DFT results

We ran rev-vdW-DF2 on AlI adsorbed on the Mo (110) facet (remark: this method missed its lab check on binding energies) and found that its harmonic free energy of adsorption at 10 Pa and 200 °C is -1.98 eV, its harmonic free energy of adsorption at 10 Pa and 300 °C is -1.74 eV and its harmonic free energy of adsorption at 10 Pa and 400 °C is -1.50 eV. We ran rev-vdW-DF2 on NO adsorbed on Ru(0001) (remark: this method missed its lab check on binding energies) and found that its harmonic free energy of adsorption at 10 Pa and 200 °C is -1.64 eV, its harmonic free energy of adsorption at 10 Pa and 300 °C is -1.39 eV and its harmonic free energy of adsorption at 10 Pa and 400 °C is -1.14 eV.